DFT results

B1 cadmium(II) oxide, neutral Li at an interstitial site (Li_i), 32-atom cell by DFT (PBEsol) → density of states within about 0.4 eV of the Fermi level 0.037 states/eV per atom
ordered AgCd1.5Hg0.5AlS4 (space group Pm) by r2SCAN meta-GGA → electron effective mass 0.20 electron masses
Ag2Y3Si4 (space group C2/m), (010) surface plane, 4.2 Å film by DFT-LDA → work function 4.3 eV
NiPdCo4 (space group Amm2), (010) surface plane, 6.4 Å film by DFT (PBEsol) → magnetic moment 1.4 μB per atom
Co3In7 (space group Im-3m), neutral In vacancy (4-fold site), 40-atom cell, In-rich by PET-OMat-S (machine-learned potential) → formation energy 2.0 eV
LuAP perovskite, (001) surface plane, 7.6 Å film by DFT (PBEsol) → electron affinity 2.9 eV
In2Cu17 (space group R-3m), substitutional Pb impurity at the In site (Pb_In), 1 in 4 by vdW-DF3-opt2 (remark: doubtful: it includes the strain energy of another functional's geometry) → substitution energy 0.4 eV
Sn3TaS8 (space group P2/m), neutral S vacancy (V_S) (site 2 of 4), 24-atom cell by r2SCAN+D3(BJ) → density of states within about 0.4 eV of the Fermi level 0.178 states/eV per atom
IrTi3O (space group Cmcm), (110) surface plane, 5.7 Å film by r2SCAN+rVV10 (remark: doubtful: it includes the strain energy of another functional's geometry) → surface energy 2.2 J/m²
HfZrTi2N4 (space group P4mm), (110) surface, 11.0 Å film by DFT (PBEsol) → work function 2.5 eV
BiIrSrBaO6 (space group P1) by r2SCAN meta-GGA → magnetic moment 0.2 μB per atom
SnMnSb2O8 (space group Cmmm), neutral antisite Mn on the Sb sublattice (Mn_Sb), 24-atom cell by DFT (PBEsol) (remark: not the ground state) → density of states within about 0.4 eV of the Fermi level 0.197 states/eV per atom, spin polarisation near the Fermi level 55.15 %, net spin moment of the cell 11.69 μB, largest spin moment on one atom 3.651 μB
Al3NiPtCoZr3 (space group P3), neutral antisite Al on the Zr sublattice (Al_Zr), 27-atom cell by r2SCAN meta-GGA → density of states within about 0.4 eV of the Fermi level 0.463 states/eV per atom
Hg2Ag3CuSi2S8 (space group P1) by PET-OMat-S (machine-learned potential) → formation energy -0.3 eV per atom
Cd5Zn3Se6Te2 (space group R3m), In substituting for Zn (site 1 of 3), 1 in 9 by PBEsol+D3(BJ) (remark: doubtful: it includes the strain energy of another functional's geometry) → substitution energy 0.6 eV
Al3P2Sb (space group Imm2), neutral Al vacancy (next to 2 P and 2 Sb), 54-atom cell, from the pure elements by AM05 (remark: doubtful: it includes the strain energy of another functional's geometry) → formation energy 2.6 eV